DFT results

According to r2SCAN, the Pd2Ni3(10-11) surface [R-3m] (6.8 Å slab) has a work function of 4.69 eV.
According to MS1, the RbMgMnCl6(100) surface [C2] (13.0 Å slab) has a total magnetic moment per atom of 0.44 μB per atom.